Computed values

Al5Co6Ge (Cmmm) was studied in r2SCAN, where its magnetic moment per atom equals 0.20 μB per atom.
Within r2SCAN, Pd2HfMg (Cmmm) is found to have an atomic volume of 17.4 Å³ per atom.
A neutral Ta-on-Co antisite (Ta_Co) (next to 8 Co, 2 Nb, 1 Ta and 1 W) in Co9WNbTa (Amm2) (24-atom simulation cell, with respect to the elemental phases) was studied in PET-OMat-S (machine-learned potential), where its E_f equals 1.27 eV.
Sn2Mg5 (Ibam) was studied in HSE06, where its calculated electronic band gap equals 0.00 eV.